DFT results

YBS3 (C2/m), +0.75% biaxial strain in the (001) plane by r²SCAN => calculated E_gap 1.77 eV